1. near-interfacial V_O in model 2 of an amorphous SiO₂/InGaZnO₄ bilayer, both layers amorphous, 6.6 Å into the amorphous InGaZnO4 from interface 1, total charge +1, reaction: H in the O vacancy → the vacancy + H on a nearby anion: HSE (remark: one path at one site in one model; not checked against measurements) Ea,fwd 1.42 eV